DFT results

GGA-PBEsol gives a neutral vacant Rh site (Va$_{\mathrm{Rh}}$) in SrMg$_{2}$Rh (#160) (32-atom supercell, referenced to the pure elements) a formation energy of 1.03 eV. r²SCAN+D3(BJ) gives a neutral In-on-Se antisite in In4Sb3Se (I-42m) (32-atom cell, from the pure elements) (remark: doubtful: it includes the strain energy of another functional's geometry) a formation energy of 0.20 eV. HSE predicts that a neutral vacant Cu site (Va$_{\mathrm{Cu}}$) in TaPt$_{9}$Cu$_{2}$ (#123) (24-atom supercell, referenced to the pure elements) (remark: doubtful: it includes the strain energy of another functional's geometry) has a formation energy of 1.28 eV. MACE-MPA-0 (machine-learned potential) gives neutral interstitial In (In$_{\mathrm{i}}$) in In$_{6}$P$_{4}$AsSb (#5) (36-atom supercell, referenced to the pure elements) a formation energy of 2.16 eV. DFT-LDA gives a neutral S-on-Se antisite defect (S$_{\mathrm{Se}}$) (site 1 of 7) in ZrSn$_{3}$SSe$_{7}$ (#1) (24-atom supercell, referenced to the pure elements) (remark: doubtful: it includes the strain energy of another functional's geometry) a formation energy of -0.43 eV. HSE predicts that a neutral vacant Co site (Va$_{\mathrm{Co}}$) (site 7 of 7) in PdCo$_{7}$Si$_{2}$Ge$_{2}$ (#6) (24-atom supercell, referenced to the pure elements) (remark: doubtful: it includes the strain energy of another functional's geometry) has a formation energy of 1.16 eV. HSE predicts that a neutral vacant C site (Va$_{\mathrm{C}}$) in Hf$_{3}$ZrC$_{2}$N$_{2}$ (#12) (32-atom supercell, referenced to the pure elements) (remark: doubtful: it includes the strain energy of another functional's geometry) has a formation energy of 1.95 eV. SOGGA gives a neutral vacant S site (Va$_{\mathrm{S}}$) (site 3 of 5) in HfTi$_{4}$S$_{10}$ (#164) (45-atom supercell, referenced to the pure elements) (remark: doubtful: it includes the strain energy of another functional's geometry) a formation energy of 1.82 eV. MACE-MPA-0 (machine-learned potential) gives a neutral vacant Ge site (Va$_{\mathrm{Ge}}$) (next to 2 Si and 2 Sn) in SnSiGe$_{2}$ (#6) (32-atom supercell, referenced to the pure elements) a formation energy of 1.40 eV. r²SCAN gives a neutral Te-on-Pb antisite defect (Te$_{\mathrm{Pb}}$) (next to 6 Se) in Pb$_{8}$SSe$_{6}$Te (#65) (32-atom supercell, referenced to the pure elements) a formation energy of 2.68 eV. WC gives a neutral Zn-on-Sn antisite in Zn2SnSe4 (P-42m) (28-atom cell, from the pure elements) (remark: doubtful: it includes the strain energy of another functional's geometry) a formation energy of 1.58 eV. r²SCAN gives a neutral vacant K site (Va$_{\mathrm{K}}$) in KGeH$_{3}$ (#31) (40-atom supercell, referenced to the pure elements) (remark: doubtful: it includes the strain energy of another functional's geometry) a formation energy of 3.27 eV. optB88-vdW gives a neutral Ir vacancy in IrCu2Al9 (P4/mmm) (48-atom cell, from the pure elements) (remark: doubtful: it includes the strain energy of another functional's geometry) a formation energy of 1.91 eV. r²SCAN gives neutral interstitial Kr (Kr$_{\mathrm{i}}$) in Sn$_{2}$GeTe$_{4}$ (#2) (35-atom supercell, referenced to the pure elements) a formation energy of 2.47 eV. r²SCAN gives a neutral Cu-on-In antisite defect (Cu$_{\mathrm{In}}$) in TiCu$_{9}$In$_{2}$ (#12) (36-atom supercell, referenced to the pure elements) a formation energy of 0.56 eV. GGA-PBEsol predicts that a neutral vacant Tl site (Va$_{\mathrm{Tl}}$) in Tl$_{2}$Fe$_{3}$S$_{4}$ (#12) (36-atom supercell, referenced to the pure elements) (remark: doubtful: the cells may be in different spin or electronic states, so their differences needn't come from the stated change) has a formation energy of 0.20 eV. GGA-PBEsol gives a neutral Y-on-Au antisite defect (Y$_{\mathrm{Au}}$) in Ba$_{2}$YAuO$_{6}$ (#225) (40-atom supercell, referenced to the pure elements) a formation energy of -5.13 eV. MACE-MPA-0 (machine-learned potential) predicts that a neutral vacant Y site (Va$_{\mathrm{Y}}$) (site 1 of 4) in Y$_{6}$ScAlN$_{8}$ (#10) (32-atom supercell, referenced to the pure elements) has a formation energy of 6.93 eV. r²SCAN gives a neutral vacant S site (Va$_{\mathrm{S}}$) in barite (BaSO$_{4}$) (48-atom supercell, referenced to the pure elements) a formation energy of 13.82 eV. HSE06+D3(BJ) gives a neutral vacant Hf site (Va$_{\mathrm{Hf}}$) (4-fold site) in Hf$_{3}$ZrS$_{5}$Te$_{3}$ (#6) (24-atom supercell, referenced to the pure elements) (remark: doubtful: it includes the strain energy of another functional's geometry) a formation energy of 5.99 eV. r²SCAN gives neutral interstitial As (As$_{\mathrm{i}}$) in Sc$_{5}$As$_{3}$ (#193) (As-rich limit, 32-atom supercell) a formation energy of -1.53 eV. MACE-MPA-0+D3(BJ) (machine-learned potential) predicts that a neutral Cd-on-Ge antisite defect (Cd$_{\mathrm{Ge}}$) in Ag$_{2}$CdGeTe$_{4}$ (#82) (32-atom supercell, referenced to the pure elements) has a formation energy of 0.25 eV. vdW-DF2 gives a neutral K interstitial in K2Na3AuO4 (C2/m) (30-atom cell, from the pure elements) (remark: doubtful: it includes the strain energy of another functional's geometry) a formation energy of 1.36 eV. rev-vdW-DF2 predicts that a neutral vacant C site (Va$_{\mathrm{C}}$) (next to 6 Nb) in HfNbInC (#164) (32-atom supercell, referenced to the pure elements) (remark: doubtful: it includes the strain energy of another functional's geometry) has a formation energy of 3.20 eV.